Simulation summary

Task: estimate the r²SCAN result for a (010) slab of Li2ZnSnSe4 (Pc) (terminated by LiZnSe2 over LiSnSe2, from the bulk band edges).
Answer: ionization potential (IP) 6.20 eV

Task: estimate the HSE06 result for a (20-1) slab of Ag2Al2TeS3 (C2) (terminated by Ag over S, from the bulk band edges).
Answer: CBM depth below vacuum 3.64 eV

Q: What does HSE06 give for a (110) slab of magnesium orthovanadate (Cmce) (terminated by O over a half layer of O and MgVO, from the bulk band edges)?
A: The CBM depth below vacuum is 4.02 eV.

Task: estimate the r²SCAN result for a (31-2) slab of monoclinic cobalt monogermanide (terminated by Ge over CoGe).
Answer: surface formation energy 1.77 J m-2

Task: estimate the HSE06 result for a (100) slab of pyrochlore yttrium dititanate (Fd-3m) (terminated by a half layer of Y2Ti2 over O, from the bulk band edges).
Answer: ionization potential (IP) 7.46 eV

Q: What does HSE06 give for F at the Se position (FSe) in PtTeSe4 (C2/m) (4i site at (0.13, 0, 0.35)) (remark: further charges may be stable)?
A: The ε(−1/+1) − E_v is 0.17 eV and the E_c − ε(−1/+1) is 0.26 eV.

Task: estimate the r²SCAN result for a (110) slab of TaW (Pm-3m) (terminated by TaW over TaW).
Answer: surface formation energy 3.08 J m-2

Task: estimate the r²SCAN result for a (0001) slab of PrPdSn (P-62m) (terminated by Pd2Sn3 over Pr3Pd and, on the other side, terminated by Pr3Pd over Pd2Sn3).
Answer: average surface energy of the two slab faces 1.37 J m-2 and tensile surface stress averaged over both faces and all in-plane directions 1.1 N/m